Simulation summary

- cleavage of the Sc–O bond by aqueous HF₂⁻ in the Sc(OH)₂(H₂O)-OSc(OH)₂(H₂O) cluster model of Sc₂O₃, 3 further explicit waters, etchant at 1 mol/L, a path on which the metal first binds the new group: r2SCAN-D4/SMD//B3LYP-D4 (remark: this method missed its lab check; includes the metal's uptake of water; the metal may hold too few waters; forms with a further bridge, which can be much lower, were left out) ΔGRC relative to isolated reactants (T = 25 °C) -79.6 kJ/mol, free energy of the Sc–F bond-forming transition state TS1 relative to the isolated reactants at 25 °C -52.7 kJ/mol, ΔG‡(TS2) with respect to the separated reactants for Sc–F bond formation at 25 °C -87.1 kJ/mol, relative Gibbs energy of TS3 (Sc-O scission, 25 °C, separated reactants = 0) -95.9 kJ/mol
- bixbyite In2O3 (Ia-3), Ga on In's site, in its lowest form at each charge: DD-r2SCAN (remark: not checked against measurements) algebraically smallest eigenvalue of Pij, the elastic dipole tensor, in the 0 charge state (positive if the crystal expands) -10.4 eV, median of the three elastic dipole tensor eigenvalues for the defect with charge 0 (positive when the crystal tends to expand) -10.4 eV, elastic dipole tensor, max. principal value (q = 0, > 0 for expansion) -8.3 eV
- gaseous SbCl3(NHMe2), name: trichloro(dimethylamine)antimony: G0W0@ωB97X-D3(BJ)//ωB97X-D3(BJ) (remark: not checked against measurements) binding energy of occupied level 14, counted from the highest, with levels of like energy grouped 22.0 eV, binding energy of occupied level 15, counted from the highest, with levels of like energy grouped 23.8 eV, binding energy of occupied level 16, counted from the highest, with levels of like energy grouped 23.9 eV, binding energy of occupied level 17, counted from the highest, with levels of like energy grouped 24.5 eV, binding energy of occupied level 18, counted from the highest, with levels of like energy grouped 25.3 eV, binding energy of occupied level 19, counted from the highest, with levels of like energy grouped 29.4 eV
- amorphous indium-zinc oxide (5:1 In:Zn), O atom (bonded to 3 In at 2.05 to 2.11 Å), defect-free, quenched sample 7: r2SCAN (remark: such values missed their lab check; a learned potential made the glass) ¹⁷O QCC (C_Q) 5.56 MHz, quadrupolar asymmetry parameter ηQ 0.28
- gas-phase dissociative ionization e⁻ + MgCp(OSiMe3) → MgCp + OSiMe3⁺ (rearranged) + 2 e⁻: B2GP-PLYP-D3(BJ)//ωB97X-D3(BJ) (remark: not checked against measurements) reaction threshold energy from thermochemistry at 0 K 10.98 eV
- dissociation of adsorbed SiCl₃N(CH₃)₂ into adsorbed N(CH₃)₂ and SiCl₃ on the (110) surface of tetragonal MoSi₂, Mo/Si-terminated: r2SCAN+rVV10//rev-vdW-DF2 (remark: the same calculation in rev-vdW-DF2 missed its lab check; only an estimate, as no saddle converged) forward activation barrier from the adsorbed reactant 0.92 eV, ETS relative to the gas-phase reactant -0.61 eV
- O interstitial near the o-HfO₂(100)/a-SiO₂ interface, 1.2 Å into the amorphous SiO2 from interface 1, bonded to 2 O at charge +2, bonded to 1 Hf + 1 Si at charge -2: TASK (remark: one site in one model; shallow levels aren't counted; includes a wider rearrangement of the stack; the defect moves or rebonds away from this site; its depth differs with its charge) q_stable at EF = E_VBM of orthorhombic HfO₂ 1 e, equilibrium defect charge state for EF at the orthorhombic HfO₂ CBM -2 e
- clean TiN(100) slab, C atom (bonded to 2 H, C and Ru) of intact adsorbed RuCpEt(CO)2, coverage 0.86 per nm²: r2SCAN on r2SCAN+rVV10 geometries ground-state QTAIM charge of C -0.12 e, Q_Bader of C (final state, incl. core-hole charge) -1.02 e, Bader electrons gained by the adsorbate upon core-hole creation (overestimates the charge transfer) 0.65
- reaction Co(tmeda)Cl2* → Co(CH3N(CH3)CH2CHN(CH3)CH3)Cl2* + H* on Co(0001), tmeda: tetramethylethylenediamine: optB88-vdW//rev-vdW-DF2 (remark: the same calculation in rev-vdW-DF2 missed its lab check; a bond is so stretched that an adsorbate may be little more than its pieces; the barrier may be far too high, as the path may not begin at the reactant's lowest pose; it probably has a faster way to split; further bonds break past the saddle) forward activation barrier from the adsorbed reactant 2.76 eV
- amorphous indium-gallium oxide (1:2 In:Ga), In atom (bonded to 6 O; to 5 O without the defect; 2.84 Å from the defect) at an O vacancy (charge +2; the missing O was bonded to 3 Ga; nearest metals Ga at 1.9 Å, Ga at 2.2 Å, Ga at 2.6 Å, In at 2.8 Å and Ga at 3.1 Å): r2SCAN (remark: such values missed their lab check, which had only other elements; a learned potential made the glass; includes a lasting rearrangement of the glass) ¹¹⁵In NQCC (C_Q) 141 MHz, quadrupolar asymmetry parameter ηQ 0.54
- zinc-blende gallium(III) phosphide (F4̄3m, cubic), O-O pair (OP–OP), charge -2, C1 symmetry, local vibrational mode: the 2nd highest of 5, shared by the defect's O and O: r2SCAN (remark: the cell may be too small) E_kin(atom)/E_kin(mode) for the defect O farther from its nearest Ga 0.77, modal KE fraction on the defect O with the smaller d_min(O–Ga) 0.16, mode KE fraction on one Ga (1.96 Å from defect O) 0.03, deviation of the vibration direction from ⟨111⟩ for the defect's O with the longer nearest-Ga distance 7 °
- divanadium nitride (P3̄1m, trigonal), Ti diffusing by the vacancy mechanism, on V's site, paired with a vacancy of V: RPBE on r2SCAN geometries (remark: the same calculation in r2SCAN missed its lab check; a lower path may be missing) activation energy for diffusion with a frozen-in vacancy concentration 2.45 eV